Simulation summary

CdSiAs$_{2}$ (P-4m2)
functional: r²SCAN
unit cell dimension a: 3.955 Å
unit-cell parameter c: 6.145 Å

Al$_{2}$Ni$_{5}$Ge (C2/m), Si$_\text{Ge}$ defect, 1-in-4 replacement
functional: r²SCAN
unit cell dimension a: 5.242 Å
lattice parameter b: 5.243 Å
unit-cell parameter c: 7.108 Å
mean distance between the dopant and its 12 nearest neighbours: 2.506 Å
volume change per atom: -0.692 %

Zn$_{7}$Ir$_{5}$Sr (C2)
functional: r²SCAN
unit cell dimension a: 10.39 Å
lattice parameter b: 8.546 Å
unit-cell parameter c: 5.490 Å

Ag$_{2}$Ti (P6/mmm)
functional: r²SCAN
unit cell dimension a: 4.657 Å
unit-cell parameter c: 2.705 Å
crystallographic density D$_{x}$: 8.617 g/cm3
nearest-neighbor distance averaged over all atoms: 2.694 Å
minimum distance between any two atoms: 2.688 Å